| Compound | Symmetry | Case | Theory | Remark | Result |
|---|---|---|---|---|---|
| F-terminated Si(100)-(2×1) (one F per dimer atom) | - | one impact of a neutral 25 eV Ar atom, incident along the normal, on a line that passes 1.31 Å from Si 2.5 Å below the top and 0.63 Å from Si 3.9 Å below the top, slab at 0 K | r²SCAN molecular dynamics | not checked against measurements; one trajectory, not a mean | relaxed depth of the Ar that stays (below the host's highest atom, negative above it) 3.4 Å; distance from the Ar that stays to the nearest Si atom (after relaxing) 2.86 Å; number of the slab's bonds left broken (between the atoms that remain, after relaxing) 3; number of new bonds in the slab (between the atoms that remain, after relaxing) 2 |
| decomposition of adsorbed CCHCH₂CCCHC to adsorbed CHCCCH₂CHC and adsorbed atomic carbon on the Ir(111) surface | - | - | harmonic transition-state theory on RPBE//rev-vdW-DF2 | - | log10 of the forward rate constant in s⁻¹ (200 °C) -1.8; log10 of the forward rate constant in s⁻¹ (300 °C) 0.8; log10 of the forward rate constant in s⁻¹ (400 °C) 2.7; log10 of the backward rate constant in s⁻¹ (300 °C, per site at unit coverages) 1.4 |
| gaseous TaOF3 | - | name: trifluorooxotantalum | ωB97X-D3(BJ) | - | Ta-O distance 1.704 Å; Ta-F distance (center to ligand) 1.872 Å; F-Ta-F angle 111 degrees; F-Ta-O angle 108 degrees |
| [SbF₃(OH)]− in water | - | seesaw-shaped, spin multiplicity 1 | B3LYP-D4/C-PCM with no outer waters | - | highest harmonic wavenumber 3763 cm-1 |
| adsorbate-free W(110) | - | surface W atom (bonded to H and 10 W, and to Si of the adsorbate; level with the adsorbate-free surface's top heavy atom) beside reacted SiH2I2 (split into SiH2 (on W) and 2 × I (on W)), adsorbate coverage of 0.88 per nm² | r²SCAN ΔSCF on r²SCAN+rVV10 geometries | its lab check passed, but had no case like this; other products may be lower | core-level W 4f7/2 binding energy (from the Fermi level, calibrated to one measured line) 31.09 eV; core-level W 4f7/2 binding-energy shift (relative to the substrate's own line) -0.31 eV; initial-state part of the W 4f7/2 shift (relative to the substrate's own line) -0.26 eV; final-state (screening) part of the W 4f7/2 shift (relative to the substrate's own line) -0.05 eV |
| gaseous OsOF3⁻ | - | anion of: trifluorooxoosmium | ωB97M-V//ωB97X-D3(BJ) | - | ground-state spin multiplicity 1 |
| gas-phase dissociation SnH3Me → SnH2Me + H | - | - | CCSD(T)//ωB97X-D3(BJ) | not checked against measurements | bond dissociation energy at 0 K 3.24 eV |
| zinc-blende gallium arsenide | - | zinc on the gallium site (Zn_Ga), q = -1 | DFT (PBEsol) | - | distance from Zn to As (the 4 nearest As) 2.43 Å; stretching force constant between Zn and As (the 4 nearest As) 5.0 eV/Å² |
| beta-Ga2O3 | C2/m | Hf on Ga's site, charge +1, on the Ga site with 6 O at 1.94 to 2.07 Å | DFT (r2SCAN) | such values missed their lab check, which had only other elements | initial-state Ga 2p binding-energy shift from the perfect crystal (mean over 2 atoms 3.1 Å from the defect's centre) 0.48 eV; initial-state Ga 2p binding-energy shift from the perfect crystal (mean over 2 atoms 3.2 Å from the defect's centre) 0.42 eV; initial-state Ga 2p binding-energy shift from the perfect crystal (mean over 2 atoms 3.3 Å from the defect's centre) 0.46 eV; initial-state Ga 2p binding-energy shift from the perfect crystal (one atom 3.4 Å from the defect's centre, the lower in value of 2 sorts there) 0.35 eV; initial-state Ga 2p binding-energy shift from the perfect crystal (one atom 3.4 Å from the defect's centre, the higher in value of 2 sorts there) 0.42 eV |
| monoclinic ZrO2 | P21/c | interstitial H next to interstitial H, charge -1, spin 1/2, about C1 symmetry, nucleus: Zr with 7 O at 2.04 to 2.31 Å, 4.01 Å from the atom with the most spin | r²SCAN on HSE06 geometries | hardly checked against measurements for such a metal; this charge is never the stable one; the orbital term is left out, and may be large; the isotropic part lacks core polarization; in a test radical the isotropic part was over 25% off the all-electron value | axial ⁹¹Zr hyperfine coupling b (A∥ = a + 2b) 0.85 MHz |
| surface step CH₃C(CH)CHC(CH₂)CH₃* + O* → CH₃C(CH)CHC(CH)CH₃* + OH* on the (10-15) face of ruthenium | - | - | harmonic transition-state theory on rev-vdW-DF2 | this method missed its lab check on barriers | log10 of the forward rate constant in s⁻¹ (200 °C, per site at unit coverages) -2.2; log10 of the forward rate constant in s⁻¹ (300 °C, per site at unit coverages) 0.5; log10 of the forward rate constant in s⁻¹ (400 °C, per site at unit coverages) 2.3; log10 of the backward rate constant in s⁻¹ (300 °C, per site at unit coverages) 1.1 |
| amorphous In-Ga-Zn-O (In:Ga:Zn = 2:1:3) | - | Ga atom (neighbours O at 1.86, 1.90, 1.92, 2.03 and 2.05 Å; nearest metal Zn at 2.70 Å; 3.94 Å from the defect) at interstitial H (charge +1; as a hydroxyl; nearest metals Zn at 2.5 Å, In at 2.7 Å, In at 2.7 Å, In at 2.7 Å and Zn at 2.9 Å) | HSE06 on r²SCAN geometries | such values missed their lab check; a learned potential made the glass; includes a lasting rearrangement of the glass | quadrupole coupling C_Q of ⁷¹Ga -27.3 MHz; field-gradient asymmetry η 0.45 |
| vacuum-separated HfO₂ (111) slab containing 5 cation planes and constructed from the nonpolar orthorhombic structure (space group Pbcn) | - | planes indexed in a 4.9 × 5.7 × 5.2 Å lattice, strained by +1.5% along both in-plane axes, bare surfaces | r²SCAN on r²SCAN+rVV10 geometries | not checked against measurements | surface energy (mean of both faces, relative to the equally strained crystal) 1.48 J/m²; energy relative to the bulk monoclinic (P21/c) phase without strain 562.8 meV per cation; energy of the equally strained crystal that it was cut from relative to the bulk monoclinic (P21/c) phase without strain 104.5 meV per cation; magnitude of the difference between its faces' vacuum levels 0.00 eV |
| freestanding TiO₂ thin film with (001) surfaces and 5 cation layers derived from the orthorhombic α-PbO₂-type structure (Pbcn) | - | Miller indices referred to a 4.5 × 5.5 × 4.9 Å cell, clean surface | PBEsol on r²SCAN+rVV10 geometries | not checked against measurements; these methods wrongly put other TiO2 phases below rutile | energy relative to the bulk rutile (P42/mnm) phase 360.0 meV per cation; energy of the crystal that it was cut from relative to the bulk rutile (P42/mnm) phase -23.0 meV per cation |
| gas-phase abstraction Ir(EtCp)(chd) + OH → Ir(cyclo[C(CHCH3)CHCHCHCH])(chd) + H2O | - | chd: 1,3-cyclohexadiene | transition-state theory with Eckart tunneling on ωB97M-V//ωB97X-D3(BJ) | not checked against measurements; overstated, as the saddle lies below the reactants | log10 of the reaction probability per collision (100 °C, high-pressure limit) -2.6; log10 of the reaction probability per collision (200 °C, high-pressure limit) -3.0; log10 of the reaction probability per collision (300 °C, high-pressure limit) -3.2; log10 of the reaction probability per collision (400 °C, high-pressure limit) -3.3 |
| GaCl₃/α-Al₂O₃(0001) adsorption system, bare surface | - | non-dissociative adsorption, θ = 0.73 nm⁻² | r²SCAN+rVV10 | not checked against measurements; counts from the monomer, though the vapour can be largely dimers | adsorption energy (negative if bound) -4.69 eV |
| w-Al₀.₇₅₀Y₀.₂₅₀N with a 180° domain wall on (10-10) | - | inversion boundary IDB* with zigzag structure, one sample of random alloy disorder on 216 sites | r²SCAN+rVV10 | not checked against measurements | wall energy 113 mJ/m²; mean barrier for the wall to move one step, held flat 413 mJ/m² |
| clean copper (111) surface | - | reaction Hf(NEtMe)4 → Hf(NEtMe)3* + NEtMe* (Hf(NEtMe)4 = tetrakis(ethylmethylamido)hafnium) at a full inhibitor layer of acetylacetone (enol) (bound by Hacac → C5H7O2* + ½ H2; 2.7 per nm²), supercell area 1.48 nm², p_gas = 10 Pa | transition-state theory on optB88-vdW//r²SCAN+rVV10 | not checked against measurements; a product has no bond to the surface, and might desorb; from a constrained structure, not a true saddle; includes a rearrangement of the surface; the inhibitors move aside, over an unknown barrier; the top may be a constrained point on the way into the layer; with estimated vibrations | log10 of the reverse rate constant in s⁻¹ (250 °C) -2.0 |
| amorphous InGaZnO4 of low density (5.24 g/cm³) | - | Zn atom (bonded to 4 O; 3.57 Å from the defect) at an O vacancy holding one H (charge +1; as H on metal; the missing O was bonded to 2 Ga and 1 Zn; nearest metals Ga at 1.9 Å, Zn at 2.7 Å, Ga at 3.1 Å, Zn at 3.2 Å and Ga at 3.3 Å) | DFT (r2SCAN) | not checked against measurements; a learned potential made the glass; without the cell's charged background, about 0.2 eV higher per unit of positive charge; with the core hole its sign may differ | initial-state Zn 1s binding-energy shift (relative to its element's mean in the defect-free film) 0.10 eV; initial-state Zn 1s binding-energy shift (relative to the same atom without the defect) 0.01 eV |
| gaseous SnH(NH2)2 | - | name: diamidohydridotin | ωB97X-D3(BJ) | - | zero-point energy 1.537 eV; lowest harmonic wavenumber 121 cm-1; highest harmonic wavenumber 3654 cm-1 |
| interstitial O in amorphous In-Zn oxide (In:Zn = 1:1) | - | at a site where it rests at charge 0 as a peroxide ion, with O bonded to Zn at 1.96 Å, In at 2.13 Å, and O bonded to Zn at 1.92 Å, In at 2.35 Å | hybrid DFT (HSE06) | a learned potential made the glass; not checked against measurements, and a related check on crystals missed; a single hole may be bound too weakly; one site in one model; a lower form of another sort isn't counted | transition level below conduction band (0/-1) 0.38 eV; transition level below conduction band (-1/-2) 1.01 eV; transition level above valence band (0/-1) 1.51 eV; transition level above valence band (-1/-2) 0.87 eV |
| HF₂⁻ attack on a Si(OSiH₃)₂(OH)-OSiH₃ cluster representing SiO₂ with Si–O bond rupture in aqueous medium | - | 3 additional explicit water molecules, 1 M etchant, associative mechanism | PBE0-D3(BJ)/SMD//B3LYP-D4 | this method missed its lab check; the change with temperature is unreliable | log10 of the Eyring rate per bond in s⁻¹ (80 °C, 1 mol/L of etchant) 3.3 |
| gaseous LaOBr⁻ | - | doublet, anion of: bromooxolanthanum | ωB97X-D3(BJ) | - | La-O distance 1.945 Å; La-Br distance 2.865 Å; Br-La-O angle 113 degrees |
| wz-GaN with Sc on 41.7% of all cation sites, ordered into alternate cation layers along c | - | fully relaxed Ga₂₈Sc₂₀N₄₈ supercell | DFT (PBEsol) | not checked against measurements | static permittivity perpendicular to c (at fixed strain) 11.96; static permittivity along c (at fixed strain) 13.61 |
| tetragonal polymorph of HfO₂ (P42/nmc) with 3.12% of its cation sites taken by Sc and 3.12% by Nb | - | stress-free, Hf₃₀ScNbO₆₄ SQS supercell, one configuration | hybrid DFT (HSE06) | not checked against measurements; the tetragonal cell is distorted, and is tetragonal only on average | mean optical permittivity 4.41 |
| HfO₂ (amorphous) contacted on both sides by TiN(001) | - | N atom (bonded to 6 Ti at 2.09 to 2.15 Å; 3.0 Å from the defect's centre; 2.1 Å into the electrode from the electrode's outer plane) at an N vacancy (4.2 Å into the electrode from the electrode's outer plane) in a stack | DFT (r2SCAN) | one small model of the interface; the stack has a lower, rebuilt form | Bader charge of N (ground state) -1.86 e |
| gaseous As(SiH3)⁺ | - | doublet, rearranged, cation of: (silyl)arsenic | ωB97X-D3(BJ) | - | As-Si distance 2.242 Å |
| reaction Mo(C₆H₆)(CO)₂(g) + e⁻ → Mo(C₆H₆)(CO)⁺(g) + CO(g) + 2e⁻ | - | - | B2GP-PLYP-D3(BJ)//ωB97X-D3(BJ) | not checked against measurements | thermochemical threshold energy at 0 K 8.80 eV |
| amorphous In-Ga-Zn-O (In:Ga:Zn = 10:1:1) | - | O atom (bonded to 3 In and 1 Zn; 3.58 Å from the defect) at interstitial H (charge -1; as a hydroxyl; nearest metals In at 2.6 Å, In at 2.7 Å, In at 2.7 Å, In at 2.8 Å and In at 2.9 Å) | HSE06 on r²SCAN geometries | such values missed their lab check; a learned potential made the glass; it may ionize in a larger cell; metals trap two of the electrons, and in HSE06 such forms are almost never as stable as charge +1 | quadrupole coupling C_Q of ¹⁷O -2.98 MHz |
| amorphous SiO₂ surface at a coverage of 4.1 OH per nm² | - | intact adsorbed Mo(CO)6, adsorbate coverage of 0.69 per nm² | r²SCAN on r²SCAN+rVV10 geometries | one small patch, and a learned potential made the glass; the surface is metastable, as it has a lower form | shift of the vacuum level by the adsorbate (relative to the adsorbate-free surface) 0.10 eV |
| gaseous Mo(NMe2)4 | - | name: tetrakis(dimethylamido)molybdenum | ωB97M-V//ωB97X-D3(BJ) | not checked against measurements; the ion is at best metastable | adiabatic electron affinity -0.09 eV |
| clean (110) surface of RuAl | - | C atom (in C8H12Pt; bonded to H and 2 C, and to Ru of the surface; C-C 1.46 to 1.47 Å, C-surface Ru 2.16 Å) of reacted Pt(MeCp)Me3 (split into C8H12Pt (on Al and Ru), CH3 (on Al and Ru) and H (on Ru)), adsorbate coverage of 1.00 per nm² | RPBE ΔSCF on r²SCAN+rVV10 geometries | its lab check passed, but had no case like this; other products may be lower | core-level C 1s binding energy (from the Fermi level, calibrated to one measured line) 284.43 eV |